Q: What does r2SCAN meta-GGA give for an In atom (neighbours O at 2.08, 2.09, 2.10, 2.22 and 2.38 Å; nearest metal Ga at 2.92 Å; 2.24 Å from the defect) at an O vacancy (charge +1; the missing O was bonded to 2 In and 2 Ga; nearest metals Ga at 2.1 Å, In at 2.2 Å, In at 2.2 Å, Ga at 2.6 Å and Ga at 3.1 Å) in In-Ga-O in the amorphous phase (In:Ga at. ratio 1:5) (remark: a learned potential made the glass; this form is never the stable one in HSE06)?
A: The s-like net spin within the atom's PAW radius is 0.042 electrons, the p-electron spin moment of the atom within its PAW sphere is 0.035 electrons and the net spin of d character in the atom's projector augmented-wave sphere is 0.012 electrons.

Q: What does PBE0-D3(BJ)//ωB97X-D3(BJ) give for the gas-phase dissociative ionization e⁻ + Ni(CO)2(thf) → Ni(CO)(thf)⁺ + CO + 2 e⁻ (thf: tetrahydrofuran) (remark: not checked against measurements; the double hybrid and the other functionals disagree)?
A: The 0 K thermochemical limit for the reaction is 7.39 eV.

Task: estimate the RPBE//rev-vdW-DF2 result for Nb(CH3)Cl2* → NbCl2* + CH3* on Si-terminated NbSi2(10-12) (remark: the surface itself rearranges).
Answer: intrinsic activation energy of the surface step, from the adsorbed reactant 0.56 eV

Q: What does r2SCAN meta-GGA give for an O atom (bonded to 1 In, 1 Ga and 2 Zn; 3.13 Å from the defect) at an O vacancy holding one H (charge +1; as H on metal; the missing O was bonded to 1 In and 2 Zn; nearest metals Zn at 1.8 Å, In at 2.2 Å, Zn at 2.3 Å, In at 2.8 Å and Ga at 3.1 Å) in amorphous InGaZnO4 (cooled at 270 K/ps) (remark: such values missed their lab check; a learned potential made the glass; includes a lasting rearrangement of the glass)?
A: The ¹⁷O QCC (C_Q) is 3.88 MHz and the EFG asymmetry parameter η is 0.54.

Q: What does LAK give for Y2Ni2In (Cmmm) (r2SCAN structure, axes c < a < b)?
A: The a-axis ρ₀λ figure of merit in the constant-mean-free-path approximation is 10.2 ×10⁻¹⁶ Ω m², the ρ₀λ product along b (constant mean free path approximation) is 33.5 ×10⁻¹⁶ Ω m², the ρ₀λ product along c (constant mean free path approximation) is 12.4 ×10⁻¹⁶ Ω m² and the ρ_0λ from the directionally averaged conductivity in the constant-mean-free-path approximation is 14.4 ×10⁻¹⁶ Ω m².

Task: estimate the ωB97M(2)//PBE0-D3(BJ) result for the gas-phase reaction SnMe2(OH)2 → SnMe2(OH) + OH (remark: not checked against measurements).
Answer: bond dissociation enthalpy at 298 K 403.9 kJ/mol

Task: estimate the r2SCAN meta-GGA result for indium monophosphide (F-43m, cubic) (under a constant hydrostatic pressure of 4 GPa, in tension along [100], other stresses relaxed, stress and strain counted from the hydrostatic state) (remark: past the first instability in r2SCAN).
Answer: lowest vibrational frequency of a small supercell strained 27.5% in tension (rigid translations removed, imaginary shown as negative) 1.53 THz and lowest vibrational frequency of a small supercell strained 30% in tension (rigid translations removed, imaginary shown as negative) 1.47 THz

Task: estimate the harmonic transition-state theory on rev-vdW-DF2 result for the dissociation of adsorbed CHC into adsorbed C2 and H on W(110) (remark: this method missed its lab check on barriers).
Answer: base-10 logarithm of the forward reaction rate constant in s⁻¹ at 200 °C 3.8, base-10 logarithm of the forward reaction rate constant in s⁻¹ at 300 °C 5.5, base-10 logarithm of the forward reaction rate constant in s⁻¹ at 400 °C 6.7 and log10 of the reverse reaction rate per site in s⁻¹ at unit coverages and 300 °C 3.4

Q: What does r2SCAN+rVV10 give for Si(OEt)4 adsorbed on bare α-quartz SiO2(0001), closed by siloxane bridges (coverage 0.70 per nm², intact)?
A: The closest nonbonded contact between adsorbate O and surface Si is 3.09 Å.

Task: estimate the RPBE//r2SCAN+rVV10 result for H2 adsorbed on a full inhibitor layer of acetic acid (bound by AcOH → C2H3O2* + ½ H2; 6.7 per nm²) on clean (111) facet of Cu (1.48 nm² cell) (remark: r2SCAN+rVV10 missed its lab check on layers' densities and losses).
Answer: adsorption energy for molecular (undissociated) adsorption, negative if favourable 0.28 eV

Q: What does LAK + Boltzmann transport with a constant mean free path give for B2 CaCd (Pm-3m) (r2SCAN structure) (remark: not checked against measurements)?
A: The three-axis average of the transverse orbital MR at a field-mean free path product of 100 T nm is 1.8 %, the three-axis average of the transverse orbital MR at a field-mean free path product of 1000 T nm is 30 %, the orbital Δρ/ρ (B ∥ I, three-axis average, Bℓ = 100 T nm) is 0.33 % and the orbital Δρ/ρ (B ∥ I, three-axis average, Bℓ = 1000 T nm) is 5.1 %.

Q: What does rev-vdW-DF2 give for a 2-atom iridium nucleus on the clean α-Al2O3(0001) surface (unreacted with the surface) (remark: the same calculation in r2SCAN+rVV10 missed its lab check; the heaped form may be barely stable, or a saddle; the flat form isn't level)?
A: The energy of the heaped or upright form less the flat-lying form is 0.66 eV.

Q: What does scalar-relativistic r2SCAN give for an isolated pair of neutral Ti and Mo atoms (lowest electronic state found)?
A: The energy difference ΔE between the second-lowest and lowest electronic configurations found at a separation of 1.5 Å is 0.06 eV, the energy difference ΔE between the second-lowest and lowest electronic configurations found at a separation of 1.6 Å is 0.44 eV and the energy difference ΔE between the second-lowest and lowest electronic configurations found at a separation of 2 Å is 0.39 eV.

Q: What does DFT (PBEsol) give for magnesium-doped wurtzite ZnO, 50% of cation sites, column-ordered along the c direction (stress-free, Zn24Mg24O48 cell) (remark: not checked against measurements)?
A: The ε_⊥^S (static, E ⊥ c) is 7.27 and the c-axis static dielectric constant, strain-clamped is 8.32.

Q: What does r2SCAN meta-GGA give for m-ZrO2 (P21/c) (clamped to the polar phase's (011) plane at 0% biaxial strain, in its own lowest orientation) (remark: not checked against measurements)?
A: The one third of the trace of the static dielectric tensor at fixed strain is 25.9, the static permittivity normal to the film (at fixed strain, with its long axis at about 45° to the film's normal, its twofold axis in the film's plane and the normal within its acute angle) is 21.9, the mean electronic dielectric constant is 4.87, the lowest eigenvalue of the clamped static dielectric tensor is 18.1, the middle eigenvalue of the static dielectric tensor at fixed strain is 28.1 and the maximum principal value of the clamped static dielectric tensor (constant strain) is 31.5.

Q: What does DFT-LDA give for held-flat layered hexagonal AlN with 12.5% O substituting on the anion sublattice and 4.17% charge-compensating vacancies on the cation sublattice (stress-free, Al46N42O6 cell) (remark: not checked against measurements)?
A: The lattice constant a is 3.276 Å and the c-axis lattice parameter is 4.080 Å.